Relaxed structures from a DFT study of interstitial Be at the Ga core of the 30° Shockley partial in GaAs (F-43m)

They can include metastable forms and reference structures, such as a clean host or a free molecule. Learned potentials proposed many of the starting structures, and made any amorphous part.

The defect in the dipole's cell (As288BeGa288), relaxed in r2SCAN:
577
Lattice="21.4436 -19.6645 0.9696 20.3312 19.6645 -0.8532 0 0 16.0337" pbc="T T T"
Ga 12.501 6.89 -0.268
As 12.517 9.348 -0.293
Ga 28.723 10.228 -0.296
As 17.196 6.129 -0.175
As 24.15 6.128 -0.163
Ga 19.514 6.944 -0.151
Ga 26.455 6.945 -0.225
As 19.488 9.397 -0.159
As 26.424 9.396 -0.22
Ga 14.838 10.2 -0.209
Ga 21.802 10.214 -0.161
As 14.867 12.663 -0.175
Ga 24.111 13.489 -0.155
Ga 17.262 3.679 -0.114
As 21.803 12.668 -0.122
Ga 17.193 13.484 -0.117
As 24.134 15.94 -0.078
As 17.255 15.941 -0.037
Ga 19.582 16.779 -0.016
As 12.971 -0.46 0.147
Ga 15.217 0.408 0.058
Ga 26.872 -2.874 0.249
Ga 12.993 -2.919 0.291
As 29.302 -6.951 0.433
Ga 10.732 -6.303 0.468
As 10.76 -3.894 0.478
As 31.662 -3.623 0.451
As 8.393 -7.003 0.592
Ga 31.638 -6.106 0.555
Ga 6.098 -2.896 0.719
Ga 34.009 -2.82 0.883
As 6.134 -0.424 0.859
Ga 3.895 0.446 0.963
As 41.21 -0.421 1.095
Ga 38.916 0.412 1.149
As 4.216 2.887 1.206
As 34.163 -0.37 1.265
Ga 6.579 3.686 1.273
As 6.636 6.143 1.38
Ga 34.486 3.749 1.488
As 34.525 6.192 1.524
As 32.184 3.003 1.643
Ga 8.984 6.923 1.575
As 11.43 2.802 1.695
Ga 29.906 7 1.651
As 29.892 9.44 1.683
Ga 11.335 10.238 1.659
As 9.579 -0.621 1.766
Ga 13.751 3.655 1.817
Ga 27.68 3.679 1.808
As 13.701 6.105 1.755
As 27.62 6.139 1.764
Ga 16.023 6.937 1.82
Ga 22.987 6.945 1.84
As 16.009 9.393 1.806
As 22.959 9.397 1.837
Ga 18.33 10.211 1.848
Ga 25.264 10.22 1.787
As 25.259 12.668 1.828
As 30.059 -0.422 1.906
As 18.433 2.855 1.913
As 25.382 2.858 1.889
Ga 20.743 3.674 1.914
As 20.677 6.126 1.859
As 18.345 12.667 1.887
Ga 20.662 13.491 1.897
As 23.219 -0.42 2.041
Ga 25.517 0.405 1.99
As 20.712 15.946 1.979
Ga 23.025 16.78 1.958
As 16.282 -0.42 2.117
Ga 11.766 0.39 2.082
Ga 18.578 0.407 2.068
As 18.723 -16.789 2.2
Ga 21.035 -15.956 2.173
As 21.052 -3.685 2.199
Ga 16.419 -2.871 2.223
Ga 23.365 -2.871 2.203
As 21.104 -13.501 2.251
Ga 16.497 -12.666 2.307
Ga 23.425 -12.683 2.266
As 16.505 -10.217 2.334
As 23.452 -10.227 2.298
Ga 18.814 -9.404 2.294
Ga 25.778 -9.414 2.347
As 18.796 -6.952 2.28
As 25.775 -6.957 2.324
Ga 21.108 -6.138 2.268
As 14.124 -3.704 2.31
As 28.062 -3.681 2.308
Ga 32.172 0.663 2.347
Ga 14.162 -6.157 2.353
Ga 28.103 -6.139 2.406
Ga 9.557 -3.008 2.409
Ga 30.387 -2.835 2.36
As 30.453 -10.266 2.511
Ga 11.877 -9.436 2.461
As 11.865 -6.994 2.494
As 32.801 -6.948 2.599
Ga 7.233 -6.193 2.609
As 7.25 -3.75 2.669
Ga 7.488 0.416 2.749
Ga 35.141 -6.158 2.783
As 35.196 -3.699 2.863
Ga 37.548 -2.892 2.945
As 2.828 -0.42 2.973
Ga 0.544 0.424 3.029
As 37.785 -0.436 3.142
Ga 35.503 0.368 3.227
As 7.795 2.827 3.266
As 35.613 2.859 3.444
Ga 33.38 6.997 3.547
Ga 10.171 3.582 3.619
As 10.165 6.067 3.612
Ga 31.08 3.858 3.657
As 31.049 6.273 3.66
Ga 12.496 6.922 3.723
As 12.499 9.397 3.687
Ga 28.735 10.239 3.702
As 28.837 2.873 3.801
As 17.195 6.122 3.839
As 24.155 6.136 3.837
Ga 26.45 6.982 3.758
As 26.426 9.426 3.776
Ga 14.831 10.214 3.796
Ga 21.808 10.216 3.85
As 14.852 12.676 3.828
Ga 28.905 0.385 3.918
As 14.935 2.842 3.86
As 21.914 2.858 3.924
Ga 17.258 3.668 3.901
Ga 24.213 3.682 3.884
Ga 19.514 6.94 3.861
As 19.493 9.395 3.852
As 21.816 12.672 3.889
Ga 17.181 13.486 3.893
Ga 24.128 13.495 3.855
As 24.179 15.953 3.932
As 26.623 -0.418 4.036
Ga 22.056 0.406 4.032
As 17.239 15.942 3.979
Ga 19.564 16.776 3.997
As 19.766 -0.418 4.064
Ga 15.065 0.401 4.095
As 22.181 -16.779 4.17
Ga 17.574 -15.96 4.222
Ga 24.51 -15.949 4.186
As 17.59 -3.689 4.225
As 24.542 -3.688 4.235
Ga 19.893 -2.868 4.196
As 12.737 -0.438 4.203
As 17.64 -13.501 4.293
As 24.584 -13.495 4.274
Ga 19.95 -12.68 4.264
Ga 26.917 -12.682 4.343
As 19.97 -10.223 4.295
Ga 15.354 -9.407 4.35
Ga 22.287 -9.407 4.298
As 15.335 -6.96 4.343
As 22.275 -6.953 4.282
Ga 17.641 -6.14 4.286
Ga 24.597 -6.142 4.314
Ga 12.946 -2.885 4.303
Ga 26.859 -2.861 4.272
As 13.053 -10.233 4.431
As 26.955 -10.221 4.367
As 29.306 -6.932 4.442
Ga 29.29 -9.406 4.486
Ga 10.674 -6.135 4.484
As 10.64 -3.657 4.501
As 31.658 -3.574 4.464
As 8.385 -6.981 4.597
Ga 31.636 -6.063 4.56
Ga 6.168 -2.899 4.724
As 6.408 -0.435 4.821
Ga 32.239 0.663 4.834
Ga 34.043 -2.846 4.868
Ga 4.08 0.42 4.942
As 41.156 -0.423 5.124
Ga 38.874 0.419 5.189
As 4.245 2.876 5.206
As 34.364 -0.423 5.25
Ga 6.595 3.678 5.267
As 6.647 6.14 5.377
Ga 34.51 3.766 5.464
As 34.537 6.205 5.531
As 32.226 2.992 5.61
Ga 8.988 6.929 5.576
As 11.388 2.781 5.723
Ga 27.635 3.763 5.742
Ga 29.895 7.039 5.677
As 29.889 9.469 5.699
Ga 11.332 10.256 5.661
Ga 13.728 3.641 5.826
As 13.683 6.102 5.752
As 27.599 6.201 5.754
Ga 16.012 6.934 5.826
Ga 22.994 6.942 5.847
As 16 9.393 5.809
As 22.961 9.393 5.847
Ga 25.268 10.209 5.803
As 25.257 12.657 5.846
As 30.217 -0.322 5.9
As 18.443 2.856 5.921
As 25.367 2.874 5.891
Ga 20.752 3.673 5.923
As 20.684 6.125 5.869
Ga 18.325 10.21 5.854
As 18.34 12.667 5.892
Ga 20.659 13.49 5.901
Ga 18.601 0.408 6.046
Ga 25.461 0.418 6.015
As 20.713 15.947 5.98
Ga 23.028 16.785 5.954
As 16.31 -0.425 6.068
As 23.182 -0.417 6.064
As 18.716 -16.783 6.212
Ga 21.031 -15.951 6.185
As 21.061 -3.681 6.219
Ga 16.421 -2.874 6.217
Ga 23.378 -2.866 6.227
As 21.103 -13.495 6.262
Ga 16.508 -12.659 6.312
Ga 23.423 -12.671 6.277
As 16.511 -10.21 6.346
As 23.457 -10.215 6.307
Ga 18.82 -9.398 6.306
As 18.8 -6.947 6.295
As 25.789 -6.939 6.336
Ga 14.168 -6.157 6.347
Ga 21.114 -6.133 6.283
As 14.127 -3.706 6.288
As 28.09 -3.646 6.316
Ga 11.628 0.381 6.277
Ga 11.881 -9.431 6.433
Ga 25.784 -9.399 6.36
As 11.87 -6.993 6.434
Ga 28.119 -6.112 6.419
Ga 30.403 -2.752 6.392
As 30.455 -10.259 6.516
As 32.79 -6.93 6.607
Ga 7.23 -6.21 6.632
Ga 9.525 -3.006 6.627
As 7.227 -3.77 6.716
Ga 35.133 -6.153 6.797
As 35.186 -3.694 6.884
As 2.857 -0.413 6.919
Ga 7.348 0.435 6.949
Ga 37.531 -2.883 6.962
Ga 0.564 0.424 6.999
As 37.724 -0.423 7.187
As 9.515 -0.614 7.258
Ga 35.443 0.444 7.279
As 7.757 2.852 7.293
As 35.606 2.903 7.452
Ga 10.149 3.598 7.639
Ga 31.072 3.81 7.611
As 10.156 6.075 7.62
As 31.068 6.243 7.65
Ga 33.381 7.019 7.55
Ga 28.911 0.65 7.735
Ga 12.493 6.92 7.724
As 12.5 9.388 7.681
Ga 28.726 10.229 7.726
As 28.776 3.047 7.756
As 17.199 6.131 7.843
Ga 26.451 6.959 7.79
As 26.424 9.406 7.798
Ga 14.828 10.216 7.803
As 14.847 12.678 7.839
As 14.953 2.846 7.861
As 21.915 2.856 7.94
Ga 17.264 3.68 7.904
Ga 24.216 3.682 7.9
As 24.15 6.133 7.855
Ga 19.518 6.943 7.867
As 19.49 9.396 7.859
Ga 21.805 10.212 7.858
As 21.805 12.666 7.896
Ga 17.178 13.49 7.899
Ga 24.113 13.483 7.865
As 24.136 15.937 7.942
As 26.688 -0.37 7.991
As 17.241 15.947 7.985
Ga 19.572 16.779 8.004
As 19.733 -0.413 8.086
Ga 15.219 0.409 8.076
Ga 22.034 0.404 8.062
As 22.186 -16.781 8.173
Ga 17.584 -15.952 8.237
Ga 24.517 -15.953 8.186
As 17.574 -3.682 8.235
Ga 19.88 -2.864 8.204
As 12.972 -0.458 8.164
As 17.642 -13.494 8.304
As 24.587 -13.497 8.275
Ga 19.954 -12.674 8.275
Ga 26.922 -12.693 8.346
As 19.979 -10.217 8.305
Ga 22.297 -9.397 8.309
As 22.295 -6.94 8.292
Ga 17.631 -6.135 8.296
Ga 24.62 -6.117 8.328
As 24.595 -3.657 8.252
Ga 12.993 -2.918 8.308
Ga 26.935 -2.818 8.301
As 13.036 -10.2 8.44
As 26.957 -10.228 8.374
Ga 15.347 -9.4 8.358
As 15.322 -6.95 8.354
Ga 29.29 -9.41 8.495
As 29.305 -6.933 8.455
Ga 10.734 -6.301 8.486
As 10.761 -3.893 8.495
As 31.64 -3.575 8.502
As 8.396 -7.002 8.612
Ga 31.63 -6.063 8.588
Ga 6.099 -2.898 8.738
Ga 33.993 -2.834 8.874
As 6.136 -0.425 8.878
Ga 3.896 0.444 8.985
As 41.195 -0.42 9.124
As 34.165 -0.368 9.214
Ga 38.898 0.413 9.192
As 4.215 2.884 9.224
Ga 6.578 3.684 9.289
As 6.634 6.138 9.396
Ga 34.518 3.763 9.493
As 34.529 6.204 9.536
As 32.18 3.106 9.648
Ga 8.982 6.918 9.589
As 29.861 -0.391 9.693
As 11.429 2.804 9.708
Ga 29.912 7.002 9.688
As 29.896 9.441 9.709
Ga 11.337 10.225 9.662
As 9.581 -0.621 9.784
Ga 32.056 0.744 9.82
Ga 13.747 3.665 9.824
Ga 27.657 3.726 9.831
As 13.693 6.118 9.753
As 27.614 6.172 9.792
Ga 16.018 6.943 9.832
As 16.001 9.399 9.817
Ga 25.268 10.213 9.815
As 25.262 12.662 9.85
As 18.436 2.857 9.931
As 25.378 2.869 9.91
Ga 20.747 3.674 9.934
As 20.68 6.127 9.879
Ga 22.991 6.944 9.862
As 22.961 9.396 9.857
Ga 18.325 10.214 9.862
As 18.338 12.67 9.9
Ga 20.657 13.49 9.912
Ga 25.534 0.416 10.009
As 20.706 15.945 9.996
Ga 23.022 16.777 9.975
As 16.284 -0.417 10.136
As 23.232 -0.412 10.064
Ga 11.767 0.392 10.097
Ga 18.581 0.409 10.089
As 18.72 -16.786 10.222
Ga 21.035 -15.954 10.193
As 21.061 -3.679 10.216
Ga 16.418 -2.869 10.239
Ga 23.377 -2.864 10.22
As 21.105 -13.498 10.269
Ga 16.503 -12.66 10.322
Ga 23.427 -12.677 10.284
As 16.509 -10.212 10.35
As 23.46 -10.218 10.315
Ga 18.819 -9.4 10.31
As 18.801 -6.948 10.296
As 25.804 -6.936 10.347
Ga 21.115 -6.132 10.284
As 14.124 -3.703 10.328
Ga 25.788 -9.399 10.366
Ga 14.163 -6.156 10.371
Ga 28.14 -6.101 10.441
As 28.171 -3.627 10.354
Ga 9.558 -3.008 10.427
As 30.452 -10.275 10.524
Ga 11.881 -9.434 10.48
As 11.866 -6.992 10.512
As 32.789 -6.977 10.622
Ga 7.234 -6.195 10.63
Ga 30.565 -2.815 10.569
As 7.251 -3.752 10.687
Ga 35.115 -6.148 10.804
Ga 7.489 0.414 10.766
As 35.166 -3.68 10.886
Ga 37.52 -2.883 10.964
As 2.822 -0.423 10.992
Ga 0.536 0.42 11.052
As 37.696 -0.422 11.164
Ga 35.387 0.389 11.276
As 7.794 2.824 11.282
As 35.593 2.868 11.471
Ga 10.17 3.579 11.634
As 10.164 6.06 11.627
Ga 33.38 6.988 11.57
Ga 31.729 -0.839 11.681
Ga 31.072 3.811 11.726
As 31.058 6.237 11.69
Ga 12.498 6.911 11.735
As 12.5 9.378 11.698
Ga 28.737 10.233 11.73
As 28.821 2.888 11.814
Ga 26.458 6.967 11.807
As 26.43 9.415 11.809
Ga 14.825 10.213 11.811
As 14.846 12.678 11.84
Ga 28.934 0.428 11.867
As 14.931 2.848 11.871
As 21.918 2.858 11.946
Ga 17.255 3.67 11.916
Ga 24.217 3.681 11.911
As 17.191 6.124 11.852
As 24.157 6.135 11.863
Ga 19.511 6.941 11.877
As 19.489 9.396 11.866
Ga 21.805 10.215 11.866
As 21.815 12.671 11.903
Ga 17.175 13.49 11.906
Ga 24.128 13.493 11.872
As 24.178 15.951 11.947
As 17.227 15.946 11.991
Ga 19.554 16.776 12.011
As 19.773 -0.416 12.083
As 26.662 -0.42 12.054
Ga 15.062 0.405 12.109
Ga 22.067 0.406 12.055
As 22.175 -16.785 12.189
Ga 17.565 -15.964 12.242
Ga 24.504 -15.957 12.203
As 17.588 -3.69 12.24
As 24.555 -3.684 12.248
Ga 19.891 -2.868 12.208
As 12.736 -0.437 12.22
As 17.633 -13.504 12.311
As 24.575 -13.505 12.291
Ga 19.946 -12.682 12.281
As 19.969 -10.225 12.312
Ga 22.287 -9.407 12.314
As 22.279 -6.952 12.298
Ga 17.639 -6.142 12.301
Ga 24.602 -6.139 12.327
Ga 12.945 -2.885 12.32
Ga 26.883 -2.872 12.28
Ga 26.906 -12.701 12.36
As 13.052 -10.241 12.449
As 26.94 -10.246 12.385
Ga 15.353 -9.412 12.367
As 15.334 -6.963 12.359
Ga 29.274 -9.453 12.505
As 29.296 -6.998 12.471
Ga 10.674 -6.137 12.504
As 10.64 -3.659 12.519
As 8.386 -6.985 12.619
As 31.713 -3.899 12.583
Ga 31.661 -6.301 12.694
Ga 6.167 -2.9 12.74
As 6.409 -0.437 12.836
Ga 34.002 -2.886 12.924
Ga 4.08 0.417 12.955
As 41.126 -0.422 13.137
Ga 38.831 0.412 13.201
As 4.243 2.871 13.221
As 34.195 -0.394 13.292
Ga 6.592 3.67 13.284
Be 32.253 0.697 13.409
As 6.642 6.128 13.393
Ga 34.479 3.744 13.499
As 32.225 2.877 13.635
As 34.524 6.186 13.555
Ga 8.985 6.908 13.596
As 11.386 2.78 13.74
Ga 29.904 7.008 13.71
As 29.891 9.445 13.721
Ga 11.357 10.153 13.719
Ga 13.727 3.639 13.843
Ga 27.661 3.691 13.82
As 13.68 6.099 13.772
As 27.616 6.147 13.796
Ga 16.009 6.931 13.842
As 15.999 9.39 13.822
Ga 25.266 10.208 13.825
As 30.304 -0.376 13.912
As 18.44 2.856 13.936
As 25.371 2.86 13.919
Ga 20.749 3.674 13.94
As 20.68 6.126 13.885
Ga 22.99 6.941 13.868
As 22.958 9.393 13.865
Ga 18.323 10.21 13.868
As 18.341 12.666 13.903
As 25.255 12.656 13.864
Ga 20.659 13.49 13.914
Ga 25.495 0.406 14.035
As 20.712 15.947 13.991
Ga 23.027 16.786 13.967
As 16.307 -0.424 14.082
As 23.204 -0.421 14.083
Ga 18.598 0.407 14.06
As 18.703 -16.789 14.231
Ga 21.021 -15.956 14.202
As 21.052 -3.686 14.229
Ga 16.419 -2.875 14.232
Ga 23.366 -2.872 14.228
As 21.096 -13.501 14.279
Ga 16.497 -12.672 14.332
Ga 23.416 -12.678 14.294
As 23.45 -10.223 14.324
Ga 18.813 -9.406 14.322
As 18.794 -6.953 14.31
Ga 21.108 -6.139 14.295
As 14.125 -3.709 14.305
As 28.093 -3.673 14.327
Ga 11.627 0.381 14.294
As 16.503 -10.221 14.364
Ga 25.777 -9.412 14.375
As 25.78 -6.953 14.35
Ga 14.166 -6.161 14.364
Ga 28.114 -6.138 14.429
Ga 30.444 -2.856 14.38
As 30.456 -10.289 14.538
Ga 11.879 -9.441 14.453
As 11.869 -7 14.452
Ga 7.228 -6.208 14.648
Ga 9.525 -3.007 14.644
As 32.843 -7.07 14.696
As 7.226 -3.769 14.732
Ga 35.146 -6.17 14.825
As 35.188 -3.702 14.922
As 2.856 -0.412 14.929
Ga 37.531 -2.887 14.984
Ga 0.562 0.422 15.002
Ga 7.347 0.434 14.966
As 37.685 -0.424 15.205
As 9.515 -0.614 15.275
Ga 35.386 0.432 15.315
As 7.756 2.85 15.311
As 35.593 2.894 15.483
Ga 31.098 3.728 15.642
As 10.157 6.066 15.644
Ga 33.368 6.999 15.575
Ga 10.148 3.593 15.66
As 31.068 6.18 15.676
As 28.823 2.88 15.813
Ga 28.979 0.43 15.897
As 14.951 2.845 15.879
Ga 24.215 3.675 15.921
As 26.691 -0.424 16.029
As 21.913 2.853 15.956
As 19.73 -0.416 16.098
Ga 22.032 0.401 16.07
As 22.184 -16.783 16.186
Ga 24.515 -15.956 16.2
Ga 19.876 -2.867 16.218
Ga 17.569 -15.959 16.256
As 17.634 -13.502 16.323
As 24.584 -13.501 16.29
Ga 19.946 -12.682 16.292
As 19.969 -10.226 16.322
Ga 22.286 -9.409 16.325
As 22.276 -6.955 16.307
Ga 17.626 -6.14 16.311
Ga 24.598 -6.143 16.335
As 17.57 -3.686 16.25
As 24.549 -3.688 16.256
Ga 26.92 -12.699 16.361
As 26.953 -10.236 16.389
Ga 15.34 -9.41 16.376
As 15.318 -6.958 16.37
As 13.029 -10.217 16.458
Ga 29.289 -9.424 16.508
